- C6H6N4Ni (space group Pbcn): r2SCAN + SOC valence-band spin splitting 0.00 meV, valence-band linear Rashba/Dresselhaus spin-splitting coefficient 0.00 eV Å, spin-orbit-induced spin splitting in the conduction band 0.00 meV, conduction band spin splitting parameter αc 0.00 eV Å
- C10H12F6O6 (space group P21/c): r2SCAN + SOC valence-band spin splitting 0.00 meV, valence-band linear Rashba/Dresselhaus spin-splitting coefficient 0.00 eV Å, spin-orbit-induced spin splitting in the conduction band 0.00 meV, conduction band spin splitting parameter αc 0.00 eV Å
- Ba5SiO4Cl6 (space group C2/c): r2SCAN + SOC valence-band spin splitting 0.00 meV, valence-band linear Rashba/Dresselhaus spin-splitting coefficient 0.00 eV Å, spin-orbit-induced spin splitting in the conduction band 0.00 meV, conduction band spin splitting parameter αc 0.00 eV Å
- Rb4Au2SbP (space group Amm2): r2SCAN + SOC valence-band spin splitting 0.00 meV, spin-orbit-induced spin splitting in the conduction band 17 meV, conduction band spin splitting parameter αc 0.43 eV Å
- PbPdP2O7 (space group Pnma): r2SCAN + SOC valence-band spin splitting 0.00 meV, valence-band linear Rashba/Dresselhaus spin-splitting coefficient 0.00 eV Å, spin-orbit-induced spin splitting in the conduction band 0.00 meV, conduction band spin splitting parameter αc 0.00 eV Å
- RbPbAs (space group P63mc): r2SCAN + SOC valence-band spin splitting 140 meV, spin-orbit-induced spin splitting in the conduction band 300 meV, conduction band spin splitting parameter αc 2.3 eV Å
- delafossite AgInO2 (space group R-3m): r2SCAN + SOC valence-band spin splitting 0.00 meV, valence-band linear Rashba/Dresselhaus spin-splitting coefficient 0.00 eV Å, spin-orbit-induced spin splitting in the conduction band 0.00 meV, conduction band spin splitting parameter αc 0.00 eV Å
- Ca3NbAs3O (space group Pnma): r2SCAN + SOC valence-band spin splitting 0.00 meV, valence-band linear Rashba/Dresselhaus spin-splitting coefficient 0.00 eV Å, spin-orbit-induced spin splitting in the conduction band 0.00 meV, conduction band spin splitting parameter αc 0.00 eV Å
- C12H14Cl4N2Pt (space group P-1): r2SCAN + SOC valence-band spin splitting 0.00 meV, valence-band linear Rashba/Dresselhaus spin-splitting coefficient 0.00 eV Å, spin-orbit-induced spin splitting in the conduction band 0.00 meV, conduction band spin splitting parameter αc 0.00 eV Å
- Rb2CeW3O12 (space group R-3m): r2SCAN + SOC valence-band spin splitting 0.00 meV, valence-band linear Rashba/Dresselhaus spin-splitting coefficient 0.00 eV Å, spin-orbit-induced spin splitting in the conduction band 0.00 meV, conduction band spin splitting parameter αc 0.00 eV Å
- Rb2Na2CdP2 (space group R-3m): r2SCAN + SOC valence-band spin splitting 0.00 meV, valence-band linear Rashba/Dresselhaus spin-splitting coefficient 0.00 eV Å, spin-orbit-induced spin splitting in the conduction band 0.00 meV, conduction band spin splitting parameter αc 0.00 eV Å
- Ta2CoIrSn2 (space group Pm): r2SCAN + SOC valence-band spin splitting 8 meV, valence-band linear Rashba/Dresselhaus spin-splitting coefficient 0.06 eV Å, spin-orbit-induced spin splitting in the conduction band 14 meV, conduction band spin splitting parameter αc 0.23 eV Å
- BaSr2Al2P4 (space group C2/m): r2SCAN + SOC valence-band spin splitting 0.00 meV, valence-band linear Rashba/Dresselhaus spin-splitting coefficient 0.00 eV Å, spin-orbit-induced spin splitting in the conduction band 0.00 meV, conduction band spin splitting parameter αc 0.00 eV Å
- BiBr2Cl (space group C2/m): r2SCAN + SOC valence-band spin splitting 0.00 meV, valence-band linear Rashba/Dresselhaus spin-splitting coefficient 0.00 eV Å, spin-orbit-induced spin splitting in the conduction band 0.00 meV, conduction band spin splitting parameter αc 0.00 eV Å
- As2Se3 (space group P-3m1): r2SCAN + SOC valence-band spin splitting 0.00 meV, valence-band linear Rashba/Dresselhaus spin-splitting coefficient 0.00 eV Å, spin-orbit-induced spin splitting in the conduction band 0.00 meV, conduction band spin splitting parameter αc 0.00 eV Å
- NH4Sn(HPO4)F (space group Pnma): r2SCAN + SOC valence-band spin splitting 0.00 meV, valence-band linear Rashba/Dresselhaus spin-splitting coefficient 0.00 eV Å, spin-orbit-induced spin splitting in the conduction band 0.00 meV, conduction band spin splitting parameter αc 0.00 eV Å
- K2LaP2S7 (space group P21/c): r2SCAN + SOC valence-band spin splitting 0.00 meV, valence-band linear Rashba/Dresselhaus spin-splitting coefficient 0.00 eV Å, spin-orbit-induced spin splitting in the conduction band 0.00 meV, conduction band spin splitting parameter αc 0.00 eV Å
- BaSrSiSe4 (space group P21/m): r2SCAN + SOC valence-band spin splitting 0.00 meV, valence-band linear Rashba/Dresselhaus spin-splitting coefficient 0.00 eV Å, spin-orbit-induced spin splitting in the conduction band 0.00 meV, conduction band spin splitting parameter αc 0.00 eV Å
- LiRhI4 (space group C2/m): r2SCAN + SOC valence-band spin splitting 0.00 meV, valence-band linear Rashba/Dresselhaus spin-splitting coefficient 0.00 eV Å, spin-orbit-induced spin splitting in the conduction band 0.00 meV, conduction band spin splitting parameter αc 0.00 eV Å
- TlPb2LaSe4 (space group P2/m): r2SCAN + SOC valence-band spin splitting 0.00 meV, valence-band linear Rashba/Dresselhaus spin-splitting coefficient 0.00 eV Å, spin-orbit-induced spin splitting in the conduction band 0.00 meV, conduction band spin splitting parameter αc 0.00 eV Å
- ordered NaI0.2Br0.8 (space group I4/mmm): r2SCAN + SOC valence-band spin splitting 0.00 meV, valence-band linear Rashba/Dresselhaus spin-splitting coefficient 0.00 eV Å, spin-orbit-induced spin splitting in the conduction band 0.00 meV, conduction band spin splitting parameter αc 0.00 eV Å
- C9H11N3O2S (space group Cc): r2SCAN + SOC valence-band spin splitting 5 meV, spin-orbit-induced spin splitting in the conduction band 0.00 meV
- PtSe (space group P42/mmc): r2SCAN + SOC valence-band spin splitting 0.00 meV, valence-band linear Rashba/Dresselhaus spin-splitting coefficient 0.00 eV Å, spin-orbit-induced spin splitting in the conduction band 0.00 meV, conduction band spin splitting parameter αc 0.00 eV Å
- C6H10F6N2Si (space group P2/c): r2SCAN + SOC valence-band spin splitting 0.00 meV, valence-band linear Rashba/Dresselhaus spin-splitting coefficient 0.00 eV Å, spin-orbit-induced spin splitting in the conduction band 0.00 meV, conduction band spin splitting parameter αc 0.00 eV Å
- Hg2ZnS3 (space group Cmc21): r2SCAN + SOC valence-band spin splitting 1 meV, valence-band linear Rashba/Dresselhaus spin-splitting coefficient 0.14 eV Å, spin-orbit-induced spin splitting in the conduction band 0.00 meV, conduction band spin splitting parameter αc 0.05 eV Å
- KSrVO4 (space group Pnma): r2SCAN + SOC valence-band spin splitting 0.00 meV, valence-band linear Rashba/Dresselhaus spin-splitting coefficient 0.00 eV Å, spin-orbit-induced spin splitting in the conduction band 0.00 meV, conduction band spin splitting parameter αc 0.00 eV Å
- AgIn3As2S2 (space group P-4m2): r2SCAN + SOC valence-band spin splitting 2 meV, valence-band linear Rashba/Dresselhaus spin-splitting coefficient 0.43 eV Å, spin-orbit-induced spin splitting in the conduction band 2 meV, conduction band spin splitting parameter αc 0.48 eV Å
- MgAl6O10 (space group Cm): r2SCAN + SOC valence-band spin splitting 0.00 meV, spin-orbit-induced spin splitting in the conduction band 0.00 meV
- Sr3P2F (space group C2/c): r2SCAN + SOC valence-band spin splitting 0.00 meV, valence-band linear Rashba/Dresselhaus spin-splitting coefficient 0.00 eV Å, spin-orbit-induced spin splitting in the conduction band 0.00 meV, conduction band spin splitting parameter αc 0.00 eV Å
- SrCa3Ge2 (space group Pmc21): r2SCAN + SOC valence-band spin splitting 6 meV, valence-band linear Rashba/Dresselhaus spin-splitting coefficient 0.14 eV Å, spin-orbit-induced spin splitting in the conduction band 0.00 meV
- CsRbSiS3 (space group C2/m): r2SCAN + SOC valence-band spin splitting 0.00 meV, valence-band linear Rashba/Dresselhaus spin-splitting coefficient 0.00 eV Å, spin-orbit-induced spin splitting in the conduction band 0.00 meV, conduction band spin splitting parameter αc 0.00 eV Å
- In5S5Cl (space group P21/m): r2SCAN + SOC valence-band spin splitting 0.00 meV, valence-band linear Rashba/Dresselhaus spin-splitting coefficient 0.00 eV Å, spin-orbit-induced spin splitting in the conduction band 0.00 meV, conduction band spin splitting parameter αc 0.00 eV Å